formula  space group  system  measured  method  result
In2Al5As4Sb3  R3m  -  -  DFT-r2SCAN  mass density 4.499 g cm⁻³; avg. NN distance r_NN 2.536 Å; unit cell dimension a 4.246 Å; lattice parameter c 73.03 Å; ⟨d_NN⟩ (In site, 4-fold coordination) 2.710 Å
YScZnIn  P4/nmm  -  -  DFT-r2SCAN  mass density 5.793 g cm⁻³; avg. NN distance r_NN 3.032 Å
W2RuPt  P4/mmm  -  -  DFT-r2SCAN  mass density 18.38 g cm⁻³; avg. NN distance r_NN 2.761 Å; unit cell dimension a 3.904 Å; lattice parameter c 3.935 Å; ⟨d_NN⟩ (Pt site, 12-fold coordination) 2.768 Å
PtCu3  Pm-3m  -3% uniaxial strain along [110]  -  DFT-r2SCAN  mass density 12.93 g cm⁻³; avg. NN distance r_NN 2.527 Å; smallest first-neighbour distance of copper 2.527 Å; longest center-to-vertex distance in the Cu coordination polyhedron 2.614 Å; average transverse strain 1.045 %
CaLaLiIn  P42/mmc  -  -  DFT-r2SCAN  mass density 4.175 g cm⁻³; avg. NN distance r_NN 3.387 Å
HgPb2Sn3Te5Se  Cm  -  -  DFT-r2SCAN  mass density 7.318 g cm⁻³; avg. NN distance r_NN 3.065 Å; unit cell dimension a 19.94 Å; lattice parameter b 4.447 Å; lattice parameter c 8.861 Å; angle β between the conventional lattice vectors a and c 102.8 °
ordered Sc0.25Ga0.75N  P-43m  -  -  DFT-HSE06  mass density 5.314 g cm⁻³; avg. NN distance r_NN 1.978 Å; unit cell dimension a 4.593 Å; ⟨d_NN⟩ (Ga site, 4-fold coordination) 1.967 Å
Pd3Sn7  Im-3m  -  -  DFT-r2SCAN  mass density 8.414 g cm⁻³; avg. NN distance r_NN 2.828 Å; unit cell dimension a 9.683 Å; d_avg (Sn site to first-shell neighbours) 2.949 Å
Ca2GeS4  P2_1/m  -  Ca2GeS4 (orthorhombic, Pnma): density = 2.66 g/cm³ (calculated from X-ray cell)  DFT-HSE06  mass density 2.881 g cm⁻³; avg. NN distance r_NN 2.378 Å; unit cell dimension a 6.563 Å; lattice parameter b 6.686 Å; lattice parameter c 7.739 Å; angle β between the conventional lattice vectors a and c 107.4 °
Co5AlCu  I4mm  -  -  DFT-PBEsol  mass density 8.406 g cm⁻³; avg. NN distance r_NN 2.425 Å; unit cell dimension a 2.563 Å; lattice parameter c 23.17 Å; ⟨d_NN⟩ (Al site, 12-fold coordination) 2.505 Å
Li2InAlS2TeSe  P1  -  -  DFT-PBEsol  mass density 3.684 g cm⁻³; avg. NN distance r_NN 2.392 Å; unit cell dimension a 5.870 Å; lattice parameter b 5.903 Å; lattice parameter c 17.05 Å
IrCuS4  Cmmm  -  -  DFT-r2SCAN  mass density 5.940 g cm⁻³; avg. NN distance r_NN 2.317 Å; unit cell dimension a 7.512 Å; lattice parameter b 7.947 Å; lattice parameter c 3.596 Å; ⟨d_NN⟩ (S site, 3-fold coordination) 2.346 Å
Ba4Mg8SnBiAs6  I-42m  -  -  DFT-r2SCAN  mass density 4.751 g cm⁻³; avg. NN distance r_NN 2.897 Å; unit cell dimension a 7.274 Å; lattice parameter c 20.10 Å; d_avg (Mg site to first-shell neighbours) 2.809 Å
Cd4PbTe5  R-3m  -  -  DFT-r2SCAN  mass density 7.332 g cm⁻³; avg. NN distance r_NN 3.060 Å; unit cell dimension a 4.357 Å; lattice parameter c 53.52 Å; ⟨d_NN⟩ (Pb site, 6-fold coordination) 3.216 Å
SnGeSe2  P4/mmm  -  -  DFT-r2SCAN  mass density 5.844 g cm⁻³; avg. NN distance r_NN 2.915 Å
Sb2InSe4Cl  C2/m  -  -  DFT-PBEsol  mass density 5.771 g cm⁻³; avg. NN distance r_NN 2.757 Å; unit cell dimension a 12.84 Å; lattice parameter b 3.969 Å; lattice parameter c 9.165 Å; angle β between the conventional lattice vectors a and c 119.0 °